With RPBE, we obtain for a single Zr adatom on the Ni(111) surface a closest Ni separation at the diffusion saddle point (lowest-barrier hop) of 2.29 Å, an elevation above the unadsorbed surface's outermost atom at the activated state of the easiest hop of 1.79 Å, a q_Bader at the saddle point of the easiest hop of 1.15 e and an abs(ms) of the adatom from Hirshfeld partitioning, saddle point of the lowest-barrier hop of 0.29 μ_B.
Calculations on a single Cu adatom on Cu(100) with Ni in a quarter of its top layer with r²SCAN+rVV10 (remark: the added element's arrangement is assumed) yield a nearest-neighbor Ni distance at the lowest-energy site of 2.34 Å, a Δz from the clean surface's topmost atom, at the most stable binding site of 1.53 Å, a Bader charge at the lowest-energy site of -0.01 e and an abs(μ_spin) on the adatom (Hirshfeld, lowest site) of 0.00 μ_B.